Calculated properties

Ca2MoO5 (C2), -2.25% biaxial strain in the (001) plane
functional: hybrid DFT (HSE06)
distance from calcium to the furthest atom in its first coordination sphere: 2.611 Å
perpendicular strain ε⊥ along the (001) normal: 1.576 %